wurtzite Al0.67Sc0.33N(0001) film sandwiched between two Rh(111) electrodes under short-circuit boundary conditions, 8 cation planes thick, ordered alloy with zigzag chains of the rarer cation, fcc Rh strained to fit the film, abrupt single-domain model, polarized from bottom to top, with one N moved from the film's outermost layer into the electrode at the bottom interface, one per 83 Å², neutral cell
functional: PBEsol on r2SCAN+rVV10 geometries
remark: not checked against measurements
energy with that N displaced into the electrode, relative to leaving it in place: 2.20 eV